Calculated properties

Sn₂GeSi₅ (Cmm2, no. 35), neutral Ge_Sn, 32-atom cell; r²SCAN; avg. 1NN radial relaxation around the defect (+ outward, − inward) -0.134 Å; largest host-atom relaxation distance 0.137 Å
CuPt-ordered Ga2PAs (R3m), (11-20) surface, 8.0 Å film; revPBE; γ_surf 0.52 J/m2